Calculated properties

According to r²SCAN+rVV10//PBE0-D3(BJ), the gas-phase reaction Al(Me-amd)(C2H5)2 → AlH(Me-amd)(C2H5) + C2H4 (Me-amd: N,N'-dimethylacetamidinate) (remark: the same calculation in ωB97M-V missed its lab check) has a molar enthalpy of reaction at 298 K of 127.2 kJ/mol.
According to r²SCAN-D4//ωB97X-D3(BJ), the gas-phase dissociative ionization e⁻ + CCl2Br → CCl2 + Br⁺ + 2 e⁻ (remark: not checked against measurements) has a 0 K thermochemical limit for the reaction of 14.26 eV.
At the r²SCAN-D4/SMD//B3LYP-D4 level, the Si–Br bond-breaking reaction in water between HF and the Si(SiH<sub>3</sub>)<sub>3</sub>–Br cluster model of halogen-etched Si (1 further explicit water, etchant at 1 mol/L, associative path) (remark: this method missed its lab check; the change with temperature is unreliable; rough, as its top isn't a saddle) shows a per-bond log10 TST rate (rate in s⁻¹) for 1 M etchant at T = 80 °C of -1.2.
At the r²SCAN+rVV10 level, adsorbed TiCl<sub>4</sub> on a bare α-MoO<sub>3</sub> (010) surface (undissociated, 0.77 molecules/nm²) shows a d<sub>min</sub>(Ti_ads···O_surf), nonbonded of 3.08 angstrom and a largest change in Ti-Cl bond length on adsorption of 0.010 angstrom.
At the r²SCAN-D4//ωB97X-D3(BJ) level, the oxidative addition reaction RhCl(PF₃)₂ + CH₃CH₂I → Rh(C₂H₅)ClI(PF₃)₂ in the gas phase (remark: the same calculation in ωB97M-V missed its lab check on activation energies; backside and radical paths weren't searched) shows an activation enthalpy at 298 K relative to the separated reactants on the singlet surface of -20.4 kJ/mol.
According to ωB97M-V//ωB97X-D3(BJ), gaseous W(CO)5(NH3) (name: amminepentacarbonyltungsten) has a cation energy change on optimisation from the neutral molecule's geometry of -0.25 eV and an anion relaxation energy (E<sub>relaxed</sub> − E<sub>neutral</sub> geometry) of -0.07 eV.
According to LAK, an O vacancy in a stack of amorphous HfO2 between Ru(0001) electrodes (7.3 Å from the electrode's outer plane at interface 2, in the amorphous HfO2, at a site bonded to 4 Hf, 10.5×10¹³ per cm²) (remark: one site in one model; includes another atom's leaving its site; includes a wider rearrangement of the stack; a lone defect's would differ; far spins add noise; not checked against measurements) has a ΔE<sub>f</sub> at the gate-electrode Fermi level, O<sub>2</sub> molecules as reference of 5.07 eV, an energy to transfer this site's O into an inner interstitial site of the electrode (negative if energetically favourable) of 6.17 eV and a ΔE for O transfer from this site to the nearest interface (negative = exothermic) of 1.91 eV.
According to r²SCAN on r²SCAN+rVV10 geometries, a Si atom (in C4H12N2Si; bonded to 2 N, and to O and Ru of the surface) of reacted SiH2(NMe2)2 (split into C4H12N2Si (on O and Ru) and 2 × H (on Ru)) on Ru(0001)-(2×2) with 0.25 ML of O in hcp sites (θ = 0.99 nm⁻²) (remark: other products may be lower) has an initial-state Bader charge of Si (no core hole) of 2.67 e, a Q<sub>Bader</sub> of Si (final state, incl. core-hole charge) of 2.25 e and a number of electrons gained by the adsorbate on core-hole formation from Bader analysis, which overestimates the charge transfer of 1.15.
According to r²SCAN+rVV10, 4H-SiC(0001), with one H on each top Si atom, after replacing 9.2 H per nm² by F (lateral cell area of 0.98 nm²) (remark: a rebuilt layer, which a real surface needn't reach; from a provisional projection; on the hexagonally stacked one of this polytype's two terraces) has a mean ICOHP in the starting surface of the silicon–carbon back bonds that remain intact, surface Si subsequently bonded to 1 added F of -7.02 eV and an ICOHP_avg,after of retained Si–C back bonds for surface Si coordinated by 1 added F of -7.33 eV.
According to r²SCAN on r²SCAN+rVV10 geometries, an O atom (in ClMoO2; bonded to Mo, and to Zr of the surface; one of 2 alike) of the adsorbed product of the step MoO2Cl2 → MoO2Cl* + Cl* on clean (-111) face of ZrO<sub>2</sub> in the monoclinic phase (θ = 0.75 nm⁻²) (remark: the product may have lower forms) has an initial-state Bader charge of O (no core hole) of -0.98 e, a Q<sub>Bader</sub> of O (final state, incl. core-hole charge) of -0.65 e, a number of electrons gained by the adsorbate on core-hole formation from Bader analysis, which overestimates the charge transfer of 0.37 and an initial-state O 1s CLS range over like atoms (max − min) of 0.30 eV.
According to r²SCAN+rVV10, one V atom on free-standing monolayer 1H-WSe2 with one Se vacancy in the upper face (where it lands from above) (remark: this method missed its lab check) has a height above the mid-plane of the sheet of 1.89 angstrom.
At the transition-state theory with Eckart tunneling on ωB97M-V//ωB97X-D3(BJ) level, the gas-phase ligand exchange Ru(C2H5)Cp(CO)2 + Si2H6 → RuHCp(CO)2 + CH3CH2SiH2SiH3 (remark: not checked against measurements; part of the path wasn't followed, so the barrier may be higher) shows a log10 of the high-pressure-limit rate constant (cm³ molecule⁻¹ s⁻¹) at 100 °C of -39.9, a log10 of the high-pressure-limit rate constant (cm³ molecule⁻¹ s⁻¹) at 200 °C of -34.6, a log10 of the high-pressure-limit rate constant (cm³ molecule⁻¹ s⁻¹) at 300 °C of -31.2 and a log10 of the high-pressure-limit rate constant (cm³ molecule⁻¹ s⁻¹) at 400 °C of -28.7.
According to PBEsol, random substitution of titanium by phosphorus in Ti [P6<sub>3</sub>/mmc] (concentration of 3.1 per 100 host sites) has a mass per unit volume of 4.78 g/cm³ and a ΔV/V<sub>0</sub> vs. the defect-free crystal with equal site count (uncertainty ≥ 0.5 percentage points) of -1.7 %.
According to r²SCAN-D4//ωB97X-D3(BJ), the gas-phase dissociative electron attachment e⁻ + BBr3(CO) → BBr3⁻ + CO (remark: not checked against measurements) has a 0 K thermochemical limit for the reaction of -0.77 eV.
At the harmonic transition-state theory on rev-vdW-DF2 level, CF<sub>3</sub>C(O)<sub>2</sub>CHC(CF<sub>3</sub>)O* → CF<sub>2</sub>C(O)CHC(CF<sub>3</sub>)(O)O* + F* on Cu(111) (remark: this method missed its lab check on barriers) shows a log10(k<sub>1</sub>/s⁻¹), forward step, T = 200 °C of 2.5, a log10(k<sub>1</sub>/s⁻¹), forward step, T = 300 °C of 4.4, a log10(k<sub>1</sub>/s⁻¹), forward step, T = 400 °C of 5.7 and a log10 of the reverse rate constant in s⁻¹ at 300 °C, per site at unit coverages of 9.0.
According to r2SCAN, wurtzite-structure AlN with 16.7% of its cation sites occupied by Y ((0001) growth plane, -3% biaxial strain, disorder represented by a single quasi-random Al<sub>40</sub>Y<sub>8</sub>N<sub>48</sub> supercell) (remark: not checked against measurements) has a piezoelectrically stiffened longitudinal sound velocity along the c axis of 9.72 km/s.
At the rev-vdW-DF2 on r²SCAN+rVV10 geometries level, one titanium atom on an unsupported 1T-phase HfS<sub>2</sub> monolayer with one sulfur vacancy on the upper side (remark: the same calculation in r2SCAN+rVV10 missed its lab check; may not be converged) shows an E<sub>TS</sub> (through-sheet penetration, free atom = 0) of -2.54 eV and an energy change from an adatom on the pristine sheet to the transition state for crossing the sheet of 2.17 eV.
According to RPBE//rev-vdW-DF2, P2* on Si-terminated PtSi(011) (setting with b < a < c) (remark: the same calculation in rev-vdW-DF2 missed its lab check) has an E<sub>f</sub> (vs. PH<sub>3</sub>(g), H<sub>2</sub>(g)) of -0.44 eV.
According to r2SCAN, cleavage on the (100) plane of Ir [Fm-3m] (remark: this method missed its lab check; leaves out plastic flow and lattice trapping) has a Griffith fracture toughness K_Ic (min. over crack front orientations) of 1.96 MPa m^0.5 and a mode I critical stress intensity factor from the Griffith criterion, maximized over crack-front directions of 1.98 MPa m^0.5.
According to rev-vdW-DF2, CH<sub>3</sub>C(CH)O* on Al/Rh-terminated RhAl(110) has a q<sub>ads</sub> (Bader) of -1.22 e, an adsorption-induced work function shift Δφ for a surface area of 1.01 nm² per adsorbate of -0.56 eV and a largest harmonic frequency of the adsorbed species of 3048 cm-1.
At the r²SCAN-D4//ωB97X-D3(BJ) level, the gas-phase ion-pair formation e⁻ + Rh(EtCp)(cod) → Rh(cod)⁺ + EtCp⁻ + e⁻ (cod: 1,5-cyclooctadiene) (remark: not checked against measurements) shows a 0 K thermochemical limit for the reaction of 8.20 eV.
At the rev-vdW-DF2//r²SCAN+rVV10 level, the reaction O-SiMe3* + ZnEt2 → O-ZnEt* + SiMe3Et (inhibitor's displacement; following O-H* + SiMe3(NMe2) → O-SiMe3* + HNMe2; the grafted Si is bonded to one O of the surface) on hydroxylated α-Al2O3(0001), with 15.3 bridging OH per nm² (1.37 nm² cell) (remark: not checked against measurements) shows a ΔE<sub>ads</sub> before reaction (negative if bound) of -0.59 eV, a reaction energy ΔE, separated reactants → separated products of -0.03 eV, a reaction energy at the most stable site found, from separated reactants to separated products of -0.31 eV, a pre-desorption reaction energy, from separated reactants to adsorbed products of -0.50 eV and a desorption energy of the gaseous product of 0.47 eV.
At the LAK on r²SCAN geometries level, a Ga atom (neighbours O at 1.84, 1.87, 1.88 and 1.94 Å; nearest metal Zn at 3.05 Å; 3.89 Å from the defect) at an O vacancy (charge +1; the missing O was bonded to 2 Ga and 1 Zn; nearest metals Ga at 1.8 Å, Ga at 1.8 Å, Zn at 2.1 Å, Zn at 2.9 Å and Zn at 3.6 Å) in low-density a-InGaZnO<sub>4</sub> (ρ = 5.24 g/cm³) (remark: a learned potential made the glass; the structure isn't a minimum in HSE06; this form is never the stable one in HSE06) shows a s-orbital spin population in the atom's PAW sphere of 0.004 electrons, a p-electron spin moment of the atom within its PAW sphere of 0.004 electrons and a d-orbital spin population in the atom's PAW sphere of 0.001 electrons.
According to r2SCAN, fluorine incorporated in place of oxygen in an amorphous Ga-Zn-O network (Ga-to-Zn ratio of 1 to 1) (O site originally coordinated by Ga (1.83 Å) and three Zn (1.97, 2.07, 2.31 Å), E<sub>F</sub> at the CBM, referenced to ½F<sub>2</sub> and ½O<sub>2</sub>) (remark: a learned potential made the glass; not checked against measurements; one site in one model) has a formation energy in charge state +1 of -0.52 eV and a formation energy in charge state -1 of 0.62 eV.